{"formula": "low-density a-InGaZnO4 (ρ = 5.24 g/cm³)", "case": "O atom (bonded to 2 Ga and 1 Zn; 3.94 Å from the defect) at an O vacancy holding two H (charge +2; as one H on metal and a hydroxyl; the missing O was bonded to 2 In and 2 Zn; nearest metals Zn at 1.9 Å, Zn at 2.0 Å, In at 2.3 Å, In at 2.7 Å and Ga at 3.5 Å)", "xc": "LAK on r2SCAN geometries", "remark": "such values missed their lab check; a learned potential made the glass", "quadrupole coupling C_Q of ¹⁷O [MHz]": 5.36}
{"formula": "bare RuAl (110) substrate", "case": "Cl atom (bonded to Nb, and to Ru of the surface; one of 4 alike) of intact adsorbed NbCl5, adsorbate coverage of 1.00 per nm²", "xc": "r2SCAN ΔSCF on r2SCAN+rVV10 geometries", "remark": "not checked against measurements; at best metastable, as a reacted form is lower", "core-level Cl 2p3/2 binding-energy shift (relative to Cl bonded to Nb in gaseous NbCl5, 2.27 Å from its heavy neighbour, after adding the adsorbate-free surface's work function) [eV]": -2.81, "initial-state part of the Cl 2p3/2 shift (relative to Cl bonded to Nb in gaseous NbCl5, 2.27 Å from its heavy neighbour, after adding the adsorbate-free surface's work function) [eV]": -0.44, "final-state (screening) part of the Cl 2p3/2 shift (relative to Cl bonded to Nb in gaseous NbCl5, 2.27 Å from its heavy neighbour, after adding the adsorbate-free surface's work function) [eV]": -2.37}
{"formula": "Ge:Sb (Fd-3m, [Sb] = 8.1×10²⁰ cm⁻³, 1.85% of Ge sites)", "case": "periodically repeated neutral dopants, lattice constants fixed at the undoped r2SCAN values, no SOC, L-point conduction band edge", "xc": "DFT-r2SCAN", "remark": "not checked against measurements", "dopant scattering potential for electrons (rms matrix element times cell volume, between states 0.64 Å⁻¹ apart and 0.25 eV from the band edge) [eV Å³]": 16}
{"formula": "N2OSi2", "sg": "#36", "case": "Sb_Si defect, charge 0, spin 1/2, about C1 symmetry, nucleus: N with 2 Si at 1.71 to 1.72 Å and 1 Sb at 2.02 Å, 2.02 Å from the atom with the most spin", "xc": "PBEsol on HSE06 geometries", "isotropic ¹⁴N hyperfine coupling a [MHz]": 9.38, "axial ¹⁴N hyperfine coupling b (A∥ = a + 2b) [MHz]": 1.23, "quadrupole coupling eQVzz/h of ¹⁴N [MHz]": -2.66, "net spin on the atom (in its Voronoi cell) [electrons]": 0.023}
{"formula": "organosilicate glass (SiCOH) with two methyl groups to three Si (modelled as Si27C18O45H54)", "case": "reaction Si-O + H2S → Si-SH + H-O of one molecule with one Si-O bond, at one 1.63 Å bond picked for a low transition state, with the attacked Si bonded to 4 O, and the leaving O to 2 Si at an angle of 126° to the bond", "xc": "rev-vdW-DF2 on r2SCAN+rVV10 geometries", "remark": "not checked against measurements; the glass is a bond-switching model", "energy of the molecule beside the bond before it reacts (relative to the free gas and the empty glass) [eV]": -0.32}
{"formula": "gaseous [InCl2I]2", "xc": "PBE0-D3(BJ)", "dipole moment [D]": 0.01, "HOMO energy [eV]": -8.27, "calculated HOMO-LUMO gap [eV]": 5.29, "zero-point energy [kJ/mol]": 16.8, "standard entropy at 298 K [J/(mol K)]": 541, "harmonic wavenumber of the strongest infrared band [cm-1]": 250}
{"formula": "dehydrated a-SiO2 (1.4 free OH nm⁻², strained and exposed Si)", "case": "reaction GeCl4 → GeCl3* + Cl* (opening one of the surface's Si-O bonds), cell footprint 1.45 nm²", "xc": "ωB97M-V//r2SCAN+rVV10", "remark": "not checked against measurements; one patch of a glass that a learned potential made; the slab has a lower form", "reaction energy (from the separated reactants to the adsorbed products) [eV]": -1.06}
{"formula": "substitutional F on the O site in amorphous In-Zn-O (In:Zn = 2:1)", "case": "O site originally coordinated by two Zn (1.89, 1.98 Å) and two In (2.15, 2.18 Å), Fermi level at the CBM, relative to ½F2 and ½O2", "xc": "DFT-r2SCAN", "remark": "a learned potential made the glass; not checked against measurements; one site in one model; in a larger cell the conduction band may take its electrons", "formation energy (charge -1) [eV]": 1.29}
{"formula": "isolated In adatom on free-standing graphene containing a Stone-Wales defect", "case": "at the saddle point for penetration through the sheet", "xc": "r2SCAN+rVV10", "remark": "the atom heals the defect", "distance from the sheet's mid-plane [Å]": 0.07, "Bader charge of In [e]": 1.40, "Hirshfeld moment of In [μB]": 0.02, "net spin moment [μB]": 1, "shortest In-C distance [Å]": 1.98, "deformation energy of the sheet [eV]": 8.88}
{"formula": "gaseous ScH3", "case": "name: scandium trihydride", "xc": "binary-encounter-Bethe (BEB) theory on Hartree-Fock orbitals with an ωB97M-V threshold", "remark": "not checked against measurements; Hartree-Fock's electronic state may differ from DFT's", "total electron-impact ionization cross section at 12 eV [Å²]": 0.638, "total electron-impact ionization cross section at 15 eV [Å²]": 1.95, "total electron-impact ionization cross section at 20 eV [Å²]": 3.55, "total electron-impact ionization cross section at 30 eV [Å²]": 5.14, "total electron-impact ionization cross section at 50 eV [Å²]": 5.86, "total electron-impact ionization cross section at 70 eV [Å²]": 5.78}
{"formula": "Si", "case": "S_Si–O_i pair, charge +1, spin 1/2, about C1 symmetry, nucleus: Si with 3 Si at 2.31 to 2.32 Å, with the most spin", "xc": "PBEsol on HSE06 geometries", "net spin on the atom (in its Voronoi cell) [electrons]": 0.313}
{"formula": "AlMe2Cl adsorbed on amorphous Ta2O5 with 4.7 OH per nm²", "case": "molecular adsorbate, areal density 0.79 nm⁻²", "xc": "RPBE-D3//r2SCAN+rVV10", "remark": "not checked against measurements; one small patch, and a learned potential made the glass; counts from the monomer, though the vapour can be largely dimers; the surface is metastable, as it has a lower form", "adsorption energy (negative if bound) [eV]": -1.86}
{"formula": "*CH2NH2 → *CH2NH + *H on C54-TiSi2(111) (Si-terminated)", "xc": "harmonic transition-state theory on RPBE//rev-vdW-DF2", "log10 of the forward rate constant in s⁻¹ (200 °C)": 2.6, "log10 of the forward rate constant in s⁻¹ (300 °C)": 4.3, "log10 of the forward rate constant in s⁻¹ (400 °C)": 5.5, "log10 of the backward rate constant in s⁻¹ (300 °C, per site at unit coverages)": 3.1}
{"formula": "gas-phase dissociative ionization e⁻ + tmeda → (CH3)2NCH2CH2N(CH2)CH3 + H⁺ + 2 e⁻", "case": "parent molecule: tetramethylethylenediamine", "xc": "ωB97M-V//ωB97X-D3(BJ)", "thermochemical threshold energy at 0 K [eV]": 17.30}
{"formula": "amorphous indium gallium zinc oxide with an atomic ratio of In:Ga:Zn = 1:3:6", "case": "Zn atom (neighbours O at 1.96, 2.00, 2.12 and 2.16 Å; H at 1.72 Å; nearest metal Zn at 3.16 Å; 1.72 Å from the defect) at interstitial H (charge 0; as H on metal; nearest metals Zn at 1.7 Å, Zn at 1.7 Å, Ga at 2.5 Å, Zn at 2.9 Å and In at 3.4 Å)", "xc": "DFT-r2SCAN", "remark": "a learned potential made the glass; the structure isn't a minimum in HSE06; this form is never the stable one in HSE06", "net s spin on the atom (in its PAW sphere) [electrons]": -0.002, "net p spin on the atom (in its PAW sphere) [electrons]": 0.019, "net d spin on the atom (in its PAW sphere) [electrons]": 0.050}
{"formula": "isolated Ti adatom on W(110)", "case": "without surface reaction", "xc": "RPBE", "remark": "the same calculation in r2SCAN+rVV10 missed its lab check", "binding energy against the free atom (positive if bound) [eV]": 4.92}